Crystal; Case; Functional; Remark; Result
Si(100)-(2×1):F with one F on each dimer atom; "etch step (*Si)2GeF2 + HF(g) → (*Si)GeF3 + *SiH (HF breaking the Ge-Si back bond; once the site has reacted with 1 F2; Ge in place of the reacting Si atom), 1.18 nm^2 surface supercell"; ωB97M-V//r2SCAN+rVV10 with a CCSD(T) cluster correction; not checked against measurements; "adsorption energy before reaction (negative if bound) -0.34 eV; reaction energy (from the separated reactants to the product) -0.22 eV"
amorphous SiO2 with 4.1 × 10¹⁴ Si-CH3 groups/cm²; etch step (*O)2Si(CH3)2 + H2O(g) → (*O)2Si(CH3)(OH) + CH4(g) (H2O replacing CH3), Si site with initial bond lengths Si-O 1.64, 1.65 Å and Si-C 1.84, 1.85 Å, breaking the 1.85 Å bond, 1.45 nm² cell; HSE06-D3(BJ)//r2SCAN+rVV10 with a ωB97M-V cluster correction; "not checked against measurements; one patch of a glass that a learned potential made; one site of one small amorphous model"; adsorption energy before reaction (negative if bound) -0.34 eV
H-terminated Si(001)-(2×1) apart from the reaction site, with one subsurface Ge atom directly below the reaction site; reaction SiH2Cl2(g) → SiH2Cl* + Cl* (dissociative adsorption) at the two atoms of one dimer (bare Si and bare Si), periodic surface cell, 2.36 nm²; RPBE//r2SCAN+rVV10; not checked against measurements; "adsorption energy before reaction (negative if bound) 0.13 eV; reaction energy (from the separated reactants to the product) -1.65 eV"